First-principles data

rev-vdW-DF2 run on (112̄0)-oriented LiSnBr₃ surface [R3c, rhombohedral], 14.4 Å film finished: ionization energy = 6.61 eV
DFT-PBEsol run on Mg2SnSiAs4 [I-4], (100) surface, 9.0 Å film finished: ionization energy = 4.82 eV
DFT (LDA) run on (112̄0)-oriented K₂CuIrH₆ surface [P3̄m1, trigonal], 8.4 Å film finished: ionization energy = 3.68 eV
HISS run on (110)-oriented MgZnS₂ surface [I4̄2d, tetragonal], 9.8 Å film finished: ionization energy = 7.32 eV
HSE06+D3 run on LaH₂I [P3̄m1, trigonal], atomically thin sheet, 2 layers finished: ionization energy = 6.50 eV
DFT-r2SCAN run on chalcopyrite CuGaSe2 [I-42d], (110) surface, 5.9 Å film finished: ionization energy = 5.51 eV
r²SCAN+D3(BJ)-ATM run on YZnPS, S-site Se (Se_S) in a sheet, 1 in 8 finished: ionization energy = 6.52 eV
DFT-PBEsol run on TaAsO₅, (100)-oriented slab, about 10 Å thick (on the ordered crystal's own axes) finished: ionization energy = 7.68 eV
HISS run on (010)-oriented In₄GaAsSb₄ surface [Imm2, orthorhombic], 9.0 Å film finished: ionization energy = 5.09 eV
GAM run on (001)-oriented BeTlBr₃ surface [C2/m, monoclinic], 16.3 Å film finished: ionization energy = 6.43 eV
BLYP run on Sn₂HfF₈, atomically thin sheet finished: ionization energy = 6.27 eV
DFT-r2SCAN run on HgZn3S4 [P3m1], (11-20) surface, 7.7 Å film finished: ionization energy = 6.29 eV
TASK run on Cs2ThI6, (111) film, about 14 Å thick (on the ordered crystal's own axes), with Br for the outermost I finished: ionization energy = 6.09 eV
DFT (LDA) run on (010)-oriented GaAl₂As₃ surface [Cmc2₁, orthorhombic], 10.4 Å film finished: ionization energy = 5.40 eV
DFT (LDA) run on (010)-oriented RbAgH₂Br₄ surface [I222, orthorhombic], 4.0 Å film finished: ionization energy = 6.04 eV
DFT-r2SCAN run on (112̄0)-oriented Ba₂TlPCl₂ surface [P6̄m2, hexagonal], 4.4 Å film finished: ionization energy = 2.98 eV